First-principles data

FeRh2Ir (I-4m2) was studied in r²SCAN, where its avg. Bader charge (Fe) equals 0.78 e, its avg. Bader charge (Rh) equals -0.15 e and its avg. Bader charge (Ir) equals -0.48 e.
La3Ir2Cu2Si4 (Immm) was studied in r²SCAN, where its avg. Bader charge (La) equals 1.52 e, its avg. Bader charge (Ir) equals -1.41 e, its avg. Bader charge (Cu) equals -0.60 e and its avg. Bader charge (Si) equals -0.14 e.
Zr6RuSn2 (P-62m) was studied in r²SCAN, where its avg. Bader charge (Zr) equals 1.00 e, its avg. Bader charge (Ru) equals -2.48 e and its avg. Bader charge (Sn) equals -1.75 e.
Ca5MgGa6 (Immm) was studied in r²SCAN, where its avg. Bader charge (Ca) equals 1.30 e, its avg. Bader charge (Mg) equals 1.50 e and its avg. Bader charge (Ga) equals -1.33 e.
MnSi2 (P4/mmm) was studied in r²SCAN, where its avg. Bader charge (Mn) equals -0.12 e and its avg. Bader charge (Si) equals 0.06 e.
Within r²SCAN, Y2AgAu2 (P4/mbm) is found to have an avg. Bader charge (Y) of 1.78 e, an avg. Bader charge (Ag) of -0.49 e and an avg. Bader charge (Au) of -1.53 e.
Within r2SCAN+rVV10, Cs2HgCdCl6 (Fm-3m) is found to have an avg. Bader charge (Cs) of 0.88 e, an avg. Bader charge (Hg) of 0.98 e, an avg. Bader charge (Cd) of 1.23 e and an avg. Bader charge (Cl) of -0.66 e.
Within r²SCAN, Rb2PdPoO6 (P-3m1) is found to have an avg. Bader charge (Rb) of 0.89 e, an avg. Bader charge (Pd) of 1.40 e, an avg. Bader charge (Po) of 2.79 e and an avg. Bader charge (O) of -1.00 e.